Task: estimate the ωB97X-D3(BJ) result for gaseous SiF3(OEt)⁻ (doublet, anion of: ethoxytrifluorosilane) (remark: the ion is at best metastable).
Answer: largest F-Si-O angle 165 degrees